{"compound": "Tl2TaNbO6", "space_group": "P4/mmm", "method": "DFT (PBEsol)", "ΔHf [eV atom⁻¹]": -2.19}
{"compound": "Ni2SiGe", "space_group": "Pmc21", "method": "r2SCAN meta-GGA", "remark": "doubtful: it includes the strain energy of another functional's geometry", "ΔHf [eV atom⁻¹]": -0.35}
{"compound": "WMoO6", "space_group": "Cmm2", "method": "LAK", "remark": "doubtful: it includes the strain energy of another functional's geometry", "ΔHf [eV atom⁻¹]": -2.28}
{"compound": "FeV2O6", "space_group": "C2/m", "method": "DFT (PBEsol)", "ΔHf [eV atom⁻¹]": -2.10, "experimental value": "FeV2O6 (phase not stated): formation enthalpy -1899 kJ/mol, or -2.187 eV/atom (298 K)"}